DFT results

[HSE06 + SOC] ZnS0.375Se0.25Te0.375/Zn0.6875Cd0.3125S0.625Se0.375 on GaAs(001): conduction-band edge of Zn0.6875Cd0.3125S0.625Se0.375 above that of ZnS0.375Se0.25Te0.375 = -0.526 eV, valence-band edge of ZnS0.375Se0.25Te0.375 above that of Zn0.6875Cd0.3125S0.625Se0.375 = 0.818 eV, theoretical energy gap of ZnS0.375Se0.25Te0.375 = 2.058 eV, theoretical energy gap of Zn0.6875Cd0.3125S0.625Se0.375 = 2.350 eV
[r2SCAN+rVV10] P21/m ZrSe3(001) on P63mc ZnO(11-20): W_sep = 0.42 J/m^2, closest atomic contact across the interface = 2.77 Å, interface dipole = -0.79 eV
[r2SCAN+rVV10] Cmcm ZrSi2(010) on Fm-3m ZrC(100): W_sep = 2.56 J/m^2, closest atomic contact across the interface = 1.87 Å, contact potential difference V_CPD = 0.14 eV
[r2SCAN+rVV10] cubic BaSnO3(100)/palmierite-type Ba3V2O8(0001) interface: W_sep = 0.91 J/m^2, closest atomic contact across the interface = 2.11 Å, interface dipole = 2.38 eV
[r2SCAN+rVV10 with dielectric-dependent hybrid r2SCAN band edges] F-43m BP(111)A on F-43m GaN(111)B, fit 4 (remark: not checked against measurements): valence-band edge of BP above that of GaN = 2.26 eV, conduction-band edge of BP above that of GaN = 0.77 eV
[r2SCAN+rVV10 with HSE06 band edges] monoclinic Ga2Se3(010)/rhombohedral BaTiO3(11-20) heterojunction: valence-band edge of Ga2Se3 above that of BaTiO3 = 2.55 eV, conduction-band edge of Ga2Se3 above that of BaTiO3 = 0.94 eV
[r2SCAN+rVV10] monolayer h-BN on Fe(110): work per unit area to rigidly separate the interface = 1.210 J/m^2, interlayer distance = 2.156 Å, work function Φ of the contact = 5.020 eV, shift of the vacuum level caused by the 2D overlayer = -1.391 eV
[r2SCAN with HSE06 band edges] Ni2B on diamond(110) (remark: this method failed its lab check): Ec − EF at the interface = 4.36 eV, EF − Ev at the interface = 0.93 eV
[r2SCAN] Mg3Ru on amorphous SiO2 (remark: a learned potential made the glass): gate electrode EWF = 3.300 eV, vacuum work function of the electrode cleaved from the insulator = 3.195 eV
[r2SCAN] PdIn/AlN(0001): interface energy E_int = 2.06 J/m^2
[dielectric-dependent PBE0] amorphous CaHfO3 on GaN (remark: a learned potential made the glass): theoretical band gap of the dielectric = 5.945 eV
[HSE06 + SOC] AlxGa1−xSb (x = 0.1875)/GaSb heterojunction, strained to GaSb (001): conduction-band edge of GaSb above that of Al0.1875Ga0.8125Sb = -0.127 eV, valence-band edge of Al0.1875Ga0.8125Sb above that of GaSb = -0.084 eV, theoretical energy gap of Al0.1875Ga0.8125Sb = 0.800 eV, theoretical energy gap of GaSb = 0.589 eV
[r2SCAN+rVV10] Pm-3m YAg(110) on F-43m InSb(110): closest atomic contact across the interface = 2.79 Å, interface dipole = -0.93 eV
[r2SCAN+rVV10] P63/mmc La(0001) on P4/mmm TiAlN2(001) [rock salt (100)]: W_sep = 1.67 J/m^2, closest atomic contact across the interface = 2.80 Å, contact potential difference V_CPD = 1.73 eV
[r2SCAN+rVV10 with HSE06 band edges] Pd(111)/ZnO(11−20) (wurtzite structure) interface: Ec − EF at the interface = 0.57 eV [lab value: Pd on ZnO: Schottky barrier for electrons = 0.701 eV (film, I-V characteristics)]
[dielectric-dependent PBE0] ML MoTe2–a-B0.6Hf0.4O1.7 interface (remark: a learned potential made the glass; this method failed its lab check): theoretical band gap of the dielectric = 7.887 eV